hexagonal diamond Si [P63/mmc] / LC-ωPBE (remark: doubtful: it includes the strain energy of another functional's geometry) / energy relative to the P43212 structure -192.3 meV/atom